We ran r2SCAN+rVV10 on Ba₃PbSbSe₂Br in No. 71 (remark: doubtful: it includes the strain energy of another functional's geometry) and found that its energy of mixing from Ba4SbSe2Br and Pb4SbSe2Br in the I4/mmm structure is 8.976 meV/atom.